tungsten thermal ALD on the W(110) surface by alternating WCl6 and SiH4 pulses, doses: 10 Pa for 2 s then 100 Pa for 10 s, with 5 s purges
functional: a mean-field microkinetic model on rev-vdW-DF2 (worse than guessing on published processes)
remark: this model missed its lab check; some by-products' volatility is assumed; no growth of W; that may be false, as this functional puts deposition too far uphill
net W growth per cycle (100 °C): 0.00 atoms/nm²
net W growth per cycle (200 °C): 0.00 atoms/nm²